Computed values

DFT-PBE predicts that Ba2SrTi3O9 [Cmmm] has a conduction-band effective mass of 0.60 m0.
r²SCAN0 gives zinc-blende InP [F-43m] (+2.4% biaxial strain in the (001) plane, other dimensions held) a calculated minimum direct band gap of 1.992 eV. Experiment gives unstrained InP (cubic (-43m), F-43m) a band gap of 1.35 eV.
PBE0@PBE predicts that a sheet of MoS2 (+1% uniaxial strain along a shortest lattice vector) has an ionization potential (IP) of 6.47 eV.
PET-OMAD-S (machine-learned potential) predicts that t-Te has a frequency of the lowest Γ-point optical mode (negative values denote imaginary frequencies) of 78.45 cm-1.
DFT-PBEsol predicts that Ba2FeNbO6 [P4/mmm] (-1.6% biaxial strain in the (110) plane) has a lattice parameter a of 3.979 Å, a length of lattice vector c of 8.110 Å, a density ρ of 6.720 g/cm³, an average nearest-neighbor distance ⟨d_NN⟩ of 2.125 Å, a minimum first-shell coordination distance d_min of Ba of 2.728 Å and a largest Ba–ligand distance in the first coordination shell of 2.957 Å.
PBE0@PBE predicts that Ba3HfO9Zr2 [Cmmm] has a calculated electronic band gap of 5.84 eV.
SevenNet-0+D3(BJ) (machine-learned potential) predicts that GaScO3 [Cm] has a volume of 11.4 Å3/atom.
DFT-PBE predicts that LaBiAl2O6 [R32] (+1.5% biaxial strain in the (0001) plane) has a conduction-band effective mass of 0.33 m0.